DFT results

r2SCAN+rVV10 run on Si(100)-(2×1), with one F on each dimer atom, surface Si atom (bonded to F and 3 Si, and to N of the adsorbate; 1.2 Å below the adsorbate-free surface's top heavy atom) beside intact adsorbed Zr(NMe2)4, coverage 0.85 per nm² (remark: at best metastable, as a reacted form is lower) finished: bond length Si-F = 1.95 Å, shortest bond length Si-Si = 2.39 Å, longest bond length Si-Si = 2.51 Å, bond length Si-N (to the adsorbate) = 1.83 Å